Calculated properties

Compound, Symmetry, System, Method, Remark, Result
ZnMoF6, C2/m, "sheet, 2 layers", r²SCAN+rVV10, -, E_vac − E_VBM 6.59 eV
Cu2InGaO4, P-3m1, "substitutional silicon on the gallium site, 1 in 4", r2SCAN meta-GGA, -, computed largest energy gap near the Fermi level 0.572 eV; computed energy of the lowest unoccupied state relative to the highest occupied state 0.000 eV
GeF2, P212121, "Bi substituting for Ge, 1 in 8", DFT-LDA, doubtful: it includes the strain energy of another functional's geometry, energy of substitution 1.25 eV
V8AlGe2, C2/m, "(110) surface, 7.9 Å film", HSE06 hybrid DFT, doubtful: it includes the strain energy of another functional's geometry, γ_surf 2.83 J/m²
Hf4TeSe3, C2, -, HSE06 hybrid DFT, doubtful: it includes the strain energy of another functional's geometry, ΔE_mix vs. I41md HfSe and I41md HfTe 44.66 meV per atom
InGa7Se5S3, P1, "substitutional bromine on the sulfur site (site 3 of 3), 1 in 6", DFT-LDA, "doubtful: the moment doesn't fit the electron count, so bands are partly filled on this k-mesh", total spin moment m_s of the cell 0.767 μB; maximum site-projected spin moment 0.170 μB
MgCd3S2Se2, R3m, "neutral cadmium-site vacancy (next to 4 Se), 32-atom cell, from the pure elements", r2SCAN meta-GGA, doubtful, energy of formation 3.78 eV
BeGePAs, I212121, "neutral Be-on-As antisite, 64-atom cell, from the pure elements", r²SCAN+D3(BJ)-ATM, doubtful: it includes the strain energy of another functional's geometry, energy of formation 3.10 eV
ScTeI, Pmmn, "2D form, 2 layers", PET-MAD-S 1.6+D3(BJ) (machine-learned potential), -, cleavage energy E_cl 0.25 J/m²
TaNb2Co9, R-3m, -, r2SCAN meta-GGA, -, wavenumber of the lowest-lying optical phonon at the Brillouin zone centre (negative if imaginary) 114.2 cm⁻¹
LiNi2Cu9, P-3m1, -, HSE06 hybrid DFT, -, bulk modulus B_0 123 GPa
InAlBP3, P3m1, "substitutional sulfur on the phosphorus site (next to 1 B), 1 in 27", DFT (PBEsol), -, energy of substitution -0.06 eV